Calculated properties

* palladium tantalum niobium selenide (PdTaNbSe6) [Cm, monoclinic]: PBE+D3(BJ) lattice constant a 12.27 Å, lattice constant b 3.347 Å, lattice constant c 10.32 Å, density 7.427 g/cm³, mean distance to the nearest neighbour 2.531 Å, β of the conventional cell 115.7 °
* CN3Ta2W2 [Cmm2, orthorhombic]: DFT-LDA lattice constant a 5.645 Å, lattice constant b 5.797 Å, lattice constant c 5.002 Å
* greenockite (CdS): DFT (PBEsol) lattice constant a 4.124 Å, lattice constant c 6.709 Å; vs experiment: a = 5.83 Å
* intermetallic CoCuSn2 [P-3m1, trigonal]: DFT (r2SCAN) lattice constant a 3.998 Å, lattice constant c 5.087 Å
* Ge5SiN8 [F-43m], C substituting for N (next to 4 Ge), 3.12% C: DFT (PBEsol) lattice constant a 8.183 Å, mean distance from the doped site to its 4 nearest neighbours 1.971 Å, change in volume per atom 0.527 %
* ClCrO, atomically thin sheet: DFT (PBEsol) lattice constant a 3.160 Å, lattice constant b 3.834 Å, height between the outermost atoms 5.041 Å
* GeSiTi [Fdd2, orthorhombic]: DFT (PBEsol) lattice constant a 4.879 Å, lattice constant b 8.614 Å, lattice constant c 8.360 Å, density 5.619 g/cm³, mean distance to the nearest neighbour 2.568 Å, shortest distance between two atoms 2.567 Å
* 3R-S2W: PBE+D3(BJ) lattice constant a 3.157 Å, lattice constant c 18.11 Å, density 7.904 g/cm³, mean distance to the nearest neighbour 2.407 Å, mean distance from S to its 3 nearest neighbours 2.407 Å; vs experiment: a = 3.16, c = 18.45 Å (3R), density 7.73 g/cm³ (3R)
* cadmium zinc selenide (CdZn2Se3) [P3m1, trigonal], Al substituting for Zn (site 2 of 2), x_Al = 25%: DFT (PBE) lattice constant a 4.225 Å, lattice constant c 10.16 Å, mean distance from the doped site to its 4 nearest neighbours 2.520 Å, change in volume per atom 2.828 %
* AlAsInP [Pmm2, orthorhombic], Pb substituting for In, x_Pb = 25%: DFT (PBEsol) lattice constant a 4.078 Å, lattice constant b 4.122 Å, lattice constant c 5.846 Å, mean distance from the doped site to its 4 nearest neighbours 2.698 Å, change in volume per atom 2.413 %
* CaCdGeP2 [P63mc, hexagonal]: DFT (PBEsol) lattice constant a 3.954 Å, lattice constant c 16.72 Å
* Ag5Pb2O6 [P-31m]: DFT (r2SCAN) lattice constant a 5.948 Å, lattice constant c 6.467 Å; vs experiment: a = 5.932, c = 6.41 Å